RPBE on r²SCAN+rVV10 geometries predicts that isolated W atom on a suspended pristine 1H-WSe2 monolayer (remark: not checked against measurements; a trap on the path costs more to leave; assumes that the spin changes freely) has an energy barrier for passing through the monolayer from the landing site of 0.36 eV.